DFT results

rev-vdW-DF2 run on dissociation step *CH3C(N)NCH(CH)CH2 → *CH3C(N)N + *CH2CHCH on the (110) facet of CoAl terminated by both Al and Co finished: C–N distance in the transition state, breaking bond = 2.10 angstrom, modulus of the imaginary harmonic frequency of the transition structure on a rigid slab = 260 1/cm, net Bader charge of the adsorbate at the transition state = -2.76 e, zero-point vibrational energy correction to the forward reaction barrier = -0.08 eV
rev-vdW-DF2 run on the reaction CH3NH2* → CH3* + NH2* on Ru(0001) finished: C–N distance in the transition state, breaking bond = 1.94 angstrom, modulus of the imaginary harmonic frequency of the transition structure on a rigid slab = 667 1/cm, net Bader charge of the adsorbate at the transition state = -0.07 e, zero-point vibrational energy correction to the forward reaction barrier = -0.15 eV
rev-vdW-DF2 run on reaction CH2NH2* → CH2* + NH2* on Mo/Si-terminated tetragonal MoSi2(110) finished: C–N distance in the transition state, breaking bond = 2.24 angstrom, modulus of the imaginary harmonic frequency of the transition structure on a rigid slab = 345 1/cm, net Bader charge of the adsorbate at the transition state = -0.88 e, zero-point vibrational energy correction to the forward reaction barrier = -0.15 eV
rev-vdW-DF2 run on the reaction CNH2* → NH2* + C* on Ru/Si-terminated CsCl-type RuSi(110) (remark: the surface itself rearranges) finished: C–N distance in the transition state, breaking bond = 1.88 angstrom, modulus of the imaginary harmonic frequency of the transition structure on a rigid slab = 319 1/cm, net Bader charge of the adsorbate at the transition state = -1.37 e, zero-point vibrational energy correction to the forward reaction barrier = -0.10 eV